First-principles data

fcc Ni(111) surface, 4.0 Å thick film by MACE-MPA-0 (machine-learned potential) => surface energy γ 1.9 J/m2; vs measured: Ni (Fm-3m): mean surface energy = 1.94 J/m² (at melting point, in vacuum, zero creep)
CoCu3(111) surface (space group Pm-3m), 4.1 Å thick film by SevenNet-0 (machine-learned potential) => surface energy γ 1.5 J/m2